Calculations on an individual Ru atom on the (110) surface of Nb with DFT-PBEsol (remark: the same calculation in r2SCAN+rVV10 missed its lab check on metal adatoms) yield an E_ads (vs. isolated atom, negative = bound) of -7.144 eV.

With LAK + Landauer transport, we obtain for the B-doped (21-31) twin boundary in hcp Ru (solute in interstitial positions, 1.07 per nm² of boundary area) (remark: the same calculation in r2SCAN missed its lab check on pure metals' clean boundaries; may not be converged) a ΔγGB (specific resistance change from the clean GB) of -0.018 fΩ m², a Sharvin-corrected specific resistance of 0.761 fΩ m², a ⟨R⟩, average electron reflection probability of 53.6 % and a Landauer conductance per unit cross-sectional area of 0.7049 ×10¹⁵ S/m².

With r2SCAN-D4/SMD//B3LYP-D4, we obtain for the combined attack of H3PO4 and H3O⁺ on a Si(OSiH3)2(OH)-OSiH3 cluster representing SiO2 with Si–O bond rupture in aqueous medium (associative reaction path, 1 M etchant as a preformed complex, 3 added explicit waters) (remark: this method missed its lab check) a ΔGPC relative to isolated reactants (T = 25 °C) of 29.8 kJ/mol.

With r2SCAN+rVV10, we obtain for a surface Al atom (bonded to 6 Ru and 4 Al, and to Cl of the adsorbate; level with the adsorbate-free surface's top heavy atom) beside reacted AlMe2Cl (split into C2H6Al (on Ru) and Cl (on Al and Ru)) on bare RuAl(110) (coverage 1.00 per nm²) (remark: other products may be lower) a d_min(Al–Ru) of 2.53 Å, a maximum Al–Ru bond length of 2.68 Å, a lower end of the Al–Al bond-length range of 2.85 Å, a longest Al–Al bond length of 3.01 Å and an Al(surface)-Cl(adsorbate) bond distance of 2.46 Å.

Calculations on the reaction Ir(C2H4)2(Cp)* → Ir(cyclo[CCHCHCHCH])(C2H4)2* + H* on Ir(211) with harmonic transition-state theory on r2SCAN+rVV10//rev-vdW-DF2 (remark: the same calculation in rev-vdW-DF2 missed its lab check on barriers; it probably has a faster way to split; no saddle was found on the path) yield a log10 of the forward rate coefficient in s⁻¹ at 200 °C of 8.7, a log10 of the forward rate coefficient in s⁻¹ at 300 °C of 9.6, a log10 of the forward rate coefficient in s⁻¹ at 400 °C of 10.3, a log10 of the backward rate constant in site⁻¹ s⁻¹ at 300 °C and unit coverages of -12.4 and a log10 of the reactive uptake coefficient per gas-surface collision at T = 300 °C of 0.0.

Calculations on W in place of one Si atom 2.7 Å below the Si-terminated hexagonal MoSi2(10-11) surface with rev-vdW-DF2 (remark: this method missed its lab check on pure metals) yield an E_f(W_Si) with respect to solid W and Si of 1.97 eV and an impurity segregation energy, E(this site) − E(same site type 4.5 Å deep) of -0.49 eV.

Calculations on free-standing hexagonal BN monolayer with one N atom replaced by CH3 with r2SCAN+rVV10 (remark: one charge is never the lowest in HSE06 (negative U); such values missed their lab check) yield a (1-/2-) CTL above the VBM of 4.75 eV and a position of the -1/-2 defect transition level relative to E_vac of -1.29 eV.

With r2SCAN+rVV10, we obtain for a single H2O molecule interacting with a perfect freestanding hexagonal SiO2 bilayer (at the saddle point for passage through the sheet) a centre-of-mass distance to the sheet's mid-plane of 2.19 Å, an angle between the line from the molecule's O to the mean of its H and the normal that points away from the sheet of 0 degrees, a Bader charge of the molecule of -0.01 e, a nearest H–O distance (H in the molecule, O in the sheet) of 1.95 Å, a nearest H–Si distance (H in the molecule, Si in the sheet) of 2.65 Å and a longest O-H bond length in the molecule of 0.965 Å.